Al4As3In2Sb3 [P3m1]
functional: PET-OMat-S (machine-learned potential)
G_Hill: 23.33 GPa
Young's modulus E in the Hill approximation: 60.31 GPa
elastic constant C11: 76.17 GPa
elastic constant C12: 33.42 GPa
elastic constant C13: 29.50 GPa
elastic constant C33: 100.8 GPa

HfPt2Ni [I4/mmm]
functional: r²SCAN
elastic constant C13: 186.3 GPa
elastic constant C33: 340.3 GPa
elastic constant C44: 111.1 GPa
VRH Poisson's ratio: 0.319
speed of sound (longitudinal, polycrystalline): 4.549 km s⁻¹
polycrystalline shear wave velocity: 2.346 km s⁻¹

Co4MoPt [F-43m], +3% biaxial strain in the (001) plane
functional: r²SCAN
remark: doubtful
net spin moment: 1.07 μ_B/atom

CuGe2PdSr [I-4m2]
functional: HSE
computed bandgap energy: 0.00 eV